DFT results

Calculations on Au2Yb [P6/mmm] with HSE12s (remark: 4f levels left out) yield a computed band gap Eg of 0.0 eV.
With r2SCAN meta-GGA, we obtain for GaMoO4 [Cmmm] a mass density of 6.064 g cm⁻³, an avg. NN distance rNN of 1.935 Å, a lattice parameter along the a axis of 6.447 Å, a b of 6.714 Å, a lattice parameter c of 2.906 Å and a Ga-site bond length averaged over the 6 nearest neighbours of 1.968 Å.
With N12, we obtain for C4H8N3O4As [P1] (at 0.5 GPa) a computed lowest direct bandgap of 3.548 eV.
In the lab, W5Si3 (W5Si3 type, I4/mcm) at ambient pressure shows a density of 14.54 g/cm³. In the lab, W5Si3 (body-centered tetragonal, I4/mcm) at ambient pressure shows a = 9.64, c = 4.93 Å (X-ray diffraction). With r2SCAN meta-GGA, we obtain for W5Si3 [I4/mcm] (at 3 GPa) a lattice parameter along the a axis of 9.593 Å, a lattice parameter c of 4.915 Å, a mass density of 14.73 g cm⁻³, an avg. NN distance rNN of 2.502 Å, a shortest W–X distance (X in the first shell) of 2.458 Å and a longest W bond length in the first coordination shell of 3.202 Å.
Calculations on ordered Sn0.5GeSi1.5N4 [Pm] with DFT (PBEsol) (remark: doubtful) yield a directional harmonic mean hole mass ⟨1/mh*⟩⁻¹ of 1.429 m_0.
With optB88-vdW, we obtain for SnSi2O6 [C222] (at 5 GPa) (remark: doubtful) a directional harmonic mean hole mass ⟨1/mh*⟩⁻¹ of 1.669 m_0.
With DFT (PBEsol), we obtain for PtIrSr2O6 [P-3m1] an average DOS within approximately ±0.2 eV of the Fermi level of 0.715 states/eV per atom.
With r2SCAN meta-GGA, we obtain for NiGe2P3 [Cm] an average volume per atom of 18 Å³ per atom.
With MACE-MPA-0 (machine-learned potential), we obtain for Sr2CoGe [R3m] (remark: without LO-TO splitting) a highest Γ-point phonon frequency of 204 1/cm.
Calculations on AlAgS2O8 [C2/m] with HSE06 hybrid DFT yield a computed lowest direct bandgap of 5.869 eV and an optical transition energy (median) of 14.68 eV.
Calculations on Zn5PbSe6 [P3m1] (on the lattice of PbZn5S6) with r2SCAN meta-GGA yield a computed band gap Eg of 0.5 eV.
Calculations on Co2PtNi2Al5 [Amm2] with MS1 (remark: doubtful: it includes the strain energy of another functional's geometry) yield an E_form of -0.8 eV atom⁻¹.
Calculations on Mo2Cr4W [R-3m] with MACE-MPA-0 (machine-learned potential) (remark: without LO-TO splitting) yield a highest Γ-point phonon frequency of 271 1/cm.
Calculations on TiGeO4 [I-4] (on the lattice of SiGeO4) with optB88-vdW yield a computed band gap Eg of 4.2 eV.
With rVV10, we obtain for NbHfSe3Te [P3m1] a wavenumber of the lowest-lying optical phonon at the Brillouin zone centre (negative if imaginary) of 23.29 1/cm.
Calculations on Sc4C3P [R-3m] with r2SCAN+SOC yield an E_form of -0.7 eV atom⁻¹.
With vdW-DF-cx, we obtain for PbFBr [Cmcm] an electron effective mass of 0.35 m_0.
Calculations on Zn3Mg3Se5Te [P3m1] with PET-OMat-S (machine-learned potential) yield a c44 of 16.57 GPa, a VRH Poisson's ratio of 0.320, a polycrystalline longitudinal sound velocity of 4.161 km s⁻¹, a polycrystalline shear wave velocity of 2.141 km s⁻¹ and a θD from the mean sound velocity of 240.1 K.
Calculations on Ga2CuIr2CrTi2 [P-4m2] (+0.5% uniaxial strain along [100]) with r2SCAN meta-GGA yield an average DOS within approximately ±0.2 eV of the Fermi level of 0.418 states/eV per atom, a degree of spin polarisation around EF of -25.42 % and a largest on-site spin moment of 2.040 μ_B.
Calculations on Ti5TaSb2 [P-4m2] (+1% uniaxial strain along [001]) with DFT (PBEsol) (remark: doubtful: the average over energy may be far from the value at the Fermi level itself, and can even change the other way) yield an average DOS within approximately ±0.2 eV of the Fermi level of 1.547 states/eV per atom.
With r2SCAN meta-GGA, we obtain for CoFeMn8Ti10 [I4/mmm] (remark: doubtful: the cells may be in different spin or electronic states, so their differences needn't come from the stated change) an average volume per atom of 13 Å³ per atom.
Calculations on Ni2VTe6 [C2/m] (at 1.5 GPa) with rVV10 yield a computed band gap Eg of 0.0 eV.
With OFR2, we obtain for In2CuMnS4 [Pmm2] an average DOS within approximately ±0.4 eV of the Fermi level of 0.388 states/eV per atom, a degree of spin polarisation around EF of -61.49 % and a largest on-site spin moment of 3.968 μ_B.
Calculations on Zr6TiV3Ag2 [Cmmm] with DFT (PBEsol) (remark: doubtful) yield an E_form of 0.1 eV atom⁻¹.
Calculations on FeNaClBr3 [P1] with DFT (PBEsol) (remark: doubtful) yield a directional harmonic mean hole mass ⟨1/mh*⟩⁻¹ of 2.916 m_0.
Calculations on Sc2ZnO [R-3m] (on the lattice of MgSc2O) with DFT (PBEsol) yield a bulk modulus K of 54 GPa.
With HSEsol, we obtain for NbLu3O7 [Pnma] (remark: without LO-TO splitting) a highest Γ-point phonon frequency of 946 1/cm.
Calculations on Ga6NP5 [P3m1] with HSE06 hybrid DFT yield a computed band gap Eg of 0.5 eV.
Calculations on ZnCuNiY [R3m] (+2% uniaxial strain along [11-20], other dimensions held) with optB88-vdW yield an average DOS within approximately ±0.2 eV of the Fermi level of 0.574 states/eV per atom and an average Fermi velocity of 5.052 10⁵ m/s.
Calculations on Mg2Hf2C [R-3m] with PET-MAD-S 1.6 (machine-learned potential) (remark: without LO-TO splitting) yield a highest Γ-point phonon frequency of 592 1/cm.
Calculations on Pt3Nb [Pmmn] (+1% biaxial strain in the (001) plane, other dimensions held) with MS-PBEl yield an average DOS within approximately ±0.2 eV of the Fermi level of 0.610 states/eV per atom.
Calculations on ordered PbS0.25Se0.25Te0.5 [I4/mmm] with LAK (remark: doubtful: it includes the strain energy of another functional's geometry) yield a relative energy E_rel (reference: P4/mmm ordering) of -14.65 meV per atom.